Simulation summary

1. Ru(0001), with a quarter layer of O in hcp hollows (2×2), reaction Ru(EtCp)2 → C14H17Ru* + H* (by C-H scission, with the H going to the surface's O; Ru(EtCp)2 = bis(ethylcyclopentadienyl)ruthenium) at a full inhibitor layer of butanethiol (bound by BuSH → C4H9S* + ½ H2; 5.7 per nm²), less one molecule per cell,, 1.76 nm² cell, gas at 10 Pa: transition-state theory on optB88-vdW//r2SCAN+rVV10 (remark: not checked against measurements; from a constrained structure, not a true saddle; the final products' energy is unknown; the inhibitors move aside, over an unknown barrier; the reference layer relaxed to a lower form; with estimated vibrations) log10 of the net rate per site in s⁻¹, ignoring competing reactions (150 °C) -34.7, log10 of the net rate per site in s⁻¹, ignoring competing reactions (250 °C) -28.2, log10 of the net rate per site in s⁻¹, ignoring competing reactions (350 °C) -23.8
2. amorphous SiO2 with 4.1 OH per nm², reaction O-H* + Y(MeCp)3 → O-Y(MeCp)2* + MeCpH (Y(MeCp)3 = tris(methylcyclopentadienyl)yttrium), 1.45 nm² cell: r2SCAN+rVV10 (remark: one patch of a glass that a learned potential made; the slab has a lower form) Bader charge of the reacting O atom at the transition state -1.51 e, Bader charge of the reacting H atom at the transition state 0.44 e, Bader charge of the reacting Y atom at the transition state 2.01 e
3. amorphous HfO2 with 6.7 OH per nm², HfCl4 adsorbed on a full inhibitor layer of 1,2,4-triazole (bound by triazole + OH* → C2H2N3* + H2O; 4.2 per nm²), less one molecule per cell,, 1.19 nm² cell: r2SCAN+rVV10 (remark: not checked against measurements; one patch of a glass that a learned potential made; the adsorbed precursor has a lower state, perhaps behind a barrier) molecular adsorption energy (negative if bound) -1.41 eV
4. pristine Cu(111), reaction HfCl4 → HfCl3* + Cl* at a full inhibitor layer of isopropanol (bound by iPrOH → C3H7O* + ½ H2; 3.4 per nm²), less one molecule per cell,, 1.48 nm² cell: optB88-vdW//r2SCAN+rVV10 (remark: not checked against measurements; a lower path may exist) transition-state energy (relative to the separated reactants) -0.49 eV, activation barrier (from the adsorbed state) 0.32 eV, shift of the transition-state energy by the inhibitor (inhibited less uninhibited surface, each at its best site) 0.22 eV